DFT results

[HSE06+D3] vanadium diselenide (VSe2) (#205): largest local moment = 2.44 μB, saturation magnetization = 0.60 T, energy of the lowest non-ferromagnetic order relative to the ferromagnetic state = 74 meV per magnetic atom